CuO6TeTi (C2/c) by DFT-r2SCAN → first-neighbor distance r(Ti–O) 1.89 Å, first-neighbor distance r(Te–O) 1.90 Å, first-neighbor distance r(Cu–O) 1.98 Å
FeHP2O7 (P21/c) by r2SCAN+U → first-neighbor distance r(H–O) 0.98 Å, first-neighbor distance r(P–O) 1.50 Å, first-neighbor distance r(Fe–O) 1.94 Å
Bi3Cl2KO4 (Cmcm) by DFT-r2SCAN → first-neighbor distance r(Bi–O) 2.21 Å, first-neighbor distance r(K–O) 2.70 Å, first-neighbor distance r(K–Cl) 3.16 Å
Cl8H2PuSr (C2/m) by r2SCAN+rVV10 → first-neighbor distance r(H–Cl) 1.34 Å, first-neighbor distance r(Pu–Cl) 2.57 Å, first-neighbor distance r(Sr–Cl) 2.86 Å
KCu2P2S6 (C2/m) by r2SCAN+rVV10 → first-neighbor distance r(P–S) 2.01 Å, first-neighbor distance r(Cu–S) 2.29 Å, first-neighbor distance r(K–S) 3.17 Å
Fe3Rh4Zn (R-3m) by DFT-r2SCAN → first-neighbor distance r(Fe–Rh) 2.55 Å, first-neighbor distance r(Rh–Zn) 2.60 Å
TiRhIrIn (I-4m2) by DFT-r2SCAN → first-neighbor distance r(Rh–In) 2.74 Å, first-neighbor distance r(Ti–Ir) 2.74 Å, first-neighbor distance r(Ti–Rh) 2.74 Å
Cs2O5Ti2 (C2/m) by DFT-r2SCAN → first-neighbor distance r(Ti–O) 1.72 Å, first-neighbor distance r(Cs–O) 3.05 Å
IrMg3Pt2 (Cmmm) by DFT-r2SCAN → first-neighbor distance r(Mg–Ir) 2.67 Å, first-neighbor distance r(Mg–Pt) 2.68 Å
ordered BaMg0.5Zn0.5Sb2 (I-4m2) by r2SCAN+rVV10 → first-neighbor distance r(Mg–Sb) 2.81 Å, first-neighbor distance r(Zn–Sb) 2.81 Å, smallest antimony–antimony separation d_min 3.16 Å, first-neighbor distance r(Ba–Sb) 3.55 Å
KPaPdSe3 (Cmcm) by r2SCAN+rVV10 → first-neighbor distance r(Pd–Se) 2.53 Å, first-neighbor distance r(Pa–Se) 2.81 Å, first-neighbor distance r(K–Se) 3.27 Å
MgTaZr2 (Pmmm) by DFT-r2SCAN → first-neighbor distance r(Zr–Ta) 2.98 Å, first-neighbor distance r(Mg–Zr) 3.12 Å